Computed values

A Zn atom (bonded to 4 O; 3.65 Å from the defect) at interstitial H (charge -1; as a hydroxyl; nearest metals Zn at 2.4 Å, Zn at 2.6 Å, In at 2.8 Å, Zn at 3.2 Å and In at 3.3 Å) in amorphous InGaZnO4 of low density (5.53 g/cm³) was studied in HSE06 on r2SCAN geometries (remark: such values missed their lab check; a learned potential made the glass; metals trap two of the electrons, and in HSE06 such forms are almost never as stable as charge +1), where its quadrupole coupling C_Q of ⁶⁷Zn equals -15.6 MHz.